Computed values

* gaseous InH2(NHMe)⁺, doublet, cation of: dihydrido(methylamido)indium: ωB97X-D3(BJ) Hirshfeld atomic charge of In 0.77 e, Hirshfeld charge per terminal H on the central In atom -0.07 e, Hirshfeld charge on the methylamido ligand 0.37 e, net Hirshfeld spin population at the In site 0.03, Hirshfeld atomic spin population of each lone hydrogen atom on the central indium 0, Hirshfeld spin population on the methylamido ligand 0.97
* splitting of a free TeHCl molecule into neutral TeCl and H fragments: B2GP-PLYP-D3(BJ)//ωB97X-D3(BJ) (remark: not checked against measurements) 0 K bond dissociation energy 2.47 eV
* non-crystalline Ta2O5 with 4.7 surface OH groups per square nanometer, H2 adsorbed on a full inhibitor layer of (dimethylamino)trimethylsilane (bound by SiMe3(NMe2) + H* → SiC3H9* + C2H7N; 3.9 per nm²), lateral cell area: 1.27 nm²: ωB97M-V//r²SCAN+rVV10 (remark: r2SCAN+rVV10 missed its lab check on layers' densities and losses; one patch of a glass that a learned potential made; the slab has a lower form) molecular adsorption energy (negative if bound) -0.09 eV
* amorphous Ga2O3 (a-Ga2O3), O atom (neighbours Ga at 1.83 Å (which has 4 O), Ga at 1.83 Å (4 O), Ga at 2.02 Å (6 O)), undefected host, quenched structure no. 1, broadening width 1 eV, energies corrected to reproduce the experimental peak in ZnO: r²SCAN with half a core hole (remark: such values missed their lab check; a learned potential made the glass) O K-edge onset energy (σ = 0.25 Mb) 532.77 eV, absorption-weighted mean photon energy ⟨E⟩ at the O K edge from 528 to 548 eV 539.49 eV, location of the 1st of 3 maxima in the O K-edge absorption cross-section 537.3 eV, energy of the 2nd of 3 peaks in the O K-edge XANES 539.8 eV, O K-edge XANES peak position (peak 3 of 3) 545.7 eV
* monoclinic HfO2 (space group P21/c), Zr on Hf's site next to interstitial N, charge +3, C1 symmetry: RPBE at r²SCAN's lattice (remark: the structure may be metastable in r2SCAN) N–O separation averaged over 3 neighbours of the defect's nitrogen atom (96-site supercell, single-k-point sampling) 1.434 Å
* β-trisilicon tetranitride, B_{Si}–C_{Si} pair, charge 0, C1 symmetry, local vibrational mode: the 2nd highest of 5: r2SCAN (remark: may lie within the host's longitudinal optical band) ω_harm 1145 cm⁻¹, harmonic vibrational frequency with one ¹⁴N atom 1.42 Å from the defect's C replaced by ¹⁵N 1140 cm⁻¹
* surface decomposition of CoH(PF3)* to Co(PF3)* + H* on the Si termination of CoSi2(111): rev-vdW-DF2 Co–H distance in the transition state, breaking bond 2.18 Å, modulus of the imaginary harmonic frequency of the transition structure on a rigid slab 595 cm⁻¹, q_Bader(ads) at the TS -0.39 e, ZPE correction to the forward barrier -0.04 eV
* hydroxylated α-cristobalite SiO2(101) with 4.9 single silanols per nm², reaction O-TaCl4* + BH3 → O-TaHCl3* + BH2Cl (ligand swap with a co-reactant; following O-H* + TaCl5 → O-TaCl4* + HCl; the grafted Ta is bonded to one O and one OH of the surface), 1.63 nm² slab cell: r²SCAN+rVV10 (remark: the saddle may be that of another motion) d(Ta–H) at the TS (bond formed) 1.75 Å, d(B–Cl) at the TS (bond formed) 1.75 Å, d(H–B) at the TS (bond cleaved) 2.41 Å, d(Ta–Cl) at the TS (bond cleaved) 3.50 Å, lower bound on the imaginary vibrational wavenumber of the transition state 116 cm⁻¹
* Si0.5Ge0.5(100)-(2×1), with one H on each dimer atom, etch step (*Ge)(*GeH)(*Si)SiF + HF(g) + H2O(g) → (*Ge)(*Si)SiF2 + *GeH2 + H2O(g) (HF breaking the Si-Ge dimer bond, with H2O as the proton's relay), at a site where one Si atom starts bonded to F at 1.61, Si at 2.36, Ge at 2.39, Ge at 2.45 Å, 1.22 nm² cell: rev-vdW-DF2//r²SCAN+rVV10 (remark: r2SCAN+rVV10 missed its lab check on barriers; a higher saddle may lie on the way; a lower path may exist; one random arrangement of the alloy; the saddle covers only a later part of the step) barrier height measured from the adsorbed state 0.83 eV, transition-state energy relative to the separated reactants 0.03 eV
* aluminum-doped Hf0.5Zr0.5O2 in the polar Pca2_1 phase, Al on 6.25% of cation sites with compensating V_O on 1.56% of O sites, (001) layer strained biaxially by -2%, random alloy modelled by a single Hf15Zr15Al2O63 SQS, no domain walls, long axis as 1 and polarization direction as 3, fluorite taken as the nonpolar reference: PBEsol (remark: not checked against measurements) elastic constant C44 71 GPa, elastic constant C55 75 GPa, elastic constant C66 119 GPa
* bare Mo(110), trimethylgallium adsorbed on a full inhibitor layer of butanethiol (bound by BuSH → C4H9S* + ½ H2; 5.9 per nm²), less one molecule per cell,, 1.54 nm² cell: r²SCAN+rVV10 minimum Ga(molecule)–H(inhibitor) distance 3.01 Å, precursor Ga height above the top non-hydrogen atom of the undisturbed layer 2.2 Å, total Bader charge of the adsorbed molecule 0.00 e
* protonolysis reaction AlH(CH3)2(g) + HI(g) → AlH(CH3)I(g) + CH4(g): ωB97X-D3(BJ) entropy change from separated reactants to the transition state on the singlet potential energy surface at 298 K and 1 bar -144.5 J/(mol K), ZPVE term in the enthalpy barrier for the singlet channel with respect to infinitely separated reactants 4.2 kJ mol⁻¹
* elemental silicon (space group P63/mmc), prismatic SF lying in the (11-20) plane, fault vector 1/2[1-101], fault spacing 31 Å: HSE06 on r²SCAN geometries (remark: not checked against measurements) theoretical band gap reduction 0.050 eV, valence band edge shift with respect to the perfect crystal 0.045 eV, conduction band minimum relative to that of the pristine bulk -0.005 eV, theoretical reference band gap, defect-free bulk 0.965 eV
* unimolecular decomposition of isolated C3F6⁺ to F and a rearranged CF3CCF2⁺ ion, parent molecule: hexafluoropropene: ωB97M-V//ωB97X-D3(BJ) (remark: not checked against measurements) E_diss at 0 K 2.49 eV
* a-InGaZnO4 (low density, 5.53 g/cc), O atom (bonded to 2 Ga and 1 Zn at 1.83 to 1.92 Å), defect-free, melt-quenched sample 2: r2SCAN (remark: such values missed their lab check; a learned potential made the glass) ¹⁷O quadrupolar coupling constant C_Q 5.99 MHz, electric-field-gradient (EFG) asymmetry η 0.27
* one Ni atom on free-standing pristine monolayer h-BN, at 2% biaxial tension: r²SCAN+rVV10 (remark: this method missed its lab check) depth of the deepest binding site below the free-atom energy (positive if bound) 0.80 eV, ETS − E_free atom for penetration through the sheet 3.96 eV, adsorption energy at the most stable site relative to bulk Ni, negative if more stable than the bulk 4.04 eV, transition-state energy for passing through the sheet, relative to bulk Ni 8.80 eV